First-principles data

At the r²SCAN+rVV10 shifted to the HSE06 gap level, C9H16N2O3 in P-1 shows a RI (long-wavelength limit) of 1.61, an optical permittivity ε_opt of 2.58, a RI at 589 nm of 1.62, a birefringence Δn at long wavelengths of 0.155, a Δn(589 nm) of 0.166 and a constringence of 52. At the r²SCAN+rVV10 shifted to the HSE06 gap level, RbCuICl6 in C2 shows a RI (long-wavelength limit) of 1.92, an optical permittivity ε_opt of 3.67, a RI at 589 nm of 2.01, a birefringence Δn at long wavelengths of 0.519, a Δn(589 nm) of 0.621 and a constringence of 12.